| crystal | system | functional | mean Sr charge state from Bader partitioning, positive for electron loss [e] | mean Zr charge state from Bader partitioning, positive for electron loss [e] | mean W charge state from Bader partitioning, positive for electron loss [e] | mean O charge state from Bader partitioning, positive for electron loss [e] |
|---|---|---|---|---|---|---|
| Sr/W-codoped ZrO2 in the antipolar Pbca phase, 3.12 cation% Sr and 3.12 cation% W | fully relaxed, single Zr30SrWO64 SQS | r2SCAN+rVV10 | 1.59 | 2.69 | 3.14 | -1.33 |